First-principles data

pristine Ta(110), surface Ta atom (bonded to 10 Ta, and to Cl and Hf of the adsorbate; 0.1 Å above the adsorbate-free surface's top heavy atom) beside the adsorbed product of the step HfCl4 → HfCl3* + Cl*, adsorbed at a surface density of 0.81 × 10¹⁴ per cm² by PBEsol ΔSCF on r2SCAN+rVV10 geometries (remark: its lab check passed, but had no case like this; the product may have lower forms) => Ta 4f7/2 core-level binding energy (CLBE, Fermi-level reference, aligned to one measured peak) 22.04 eV, XPS chemical shift of Ta 4f7/2 from the substrate component 0.47 eV
TaN(100) (cubic, clean, distorted), surface Ta atom (bonded to 4 N, and to O of the adsorbate; 0.1 Å below the adsorbate-free surface's top heavy atom) beside adsorbed atomic O, adsorbed at a surface density of 0.65 × 10¹⁴ per cm² by r2SCAN ΔSCF on r2SCAN+rVV10 geometries (remark: its lab check passed, but had no case like this; the thin slab distorts; the surface is metastable, as it has a lower form; a lower magnetic state wasn't used; the slab is probably too thin, so it may be 0.4 eV off; its calibration, in a metal, may not carry over; a bond of the surface opens) => Ta 4f7/2 core-level binding energy (CLBE, Fermi-level reference, aligned to one measured peak) 24.19 eV
adsorbate-free (100) surface of Si₀.₅Ge₀.₅ with p(2×2)-ordered tilted dimers, Ta atom (bonded to 5 Cl, and to Ge of the surface) of intact adsorbed TaCl5, adsorbed at a surface density of 0.82 × 10¹⁴ per cm² by HSE06 ΔSCF on r2SCAN+rVV10 geometries (remark: its lab check passed, but had no case like this; one random arrangement of the alloy; partly dissociated, with a bond stretched by over 18%; its calibration, in a metal, may not carry over; less sure, as electrons probably drifted into a level that the hole pulls down; less sure for a transition metal in a compound) => E_B(Ta 4f7/2) (adsorbate-free surface E_vac = 0, calibrated to one experimental line) 30.77 eV
pristine C54 TiSi₂(001), Ta atom (in F4Ta; bonded to 4 F, and to 2 Si of the surface) of reacted TaF5 (split into F4Ta (on Si and Ti) and F (on Ti)), adsorbed at a surface density of 0.64 × 10¹⁴ per cm² by PBEsol ΔSCF on r2SCAN+rVV10 geometries (remark: its lab check passed, but had no case like this; the thin slab distorts; the surface is metastable, as it has a lower form; its calibration, in a metal, may not carry over; other products may be lower; less sure for a transition metal in a compound) => Ta 4f7/2 core-level binding energy (CLBE, Fermi-level reference, aligned to one measured peak) 24.29 eV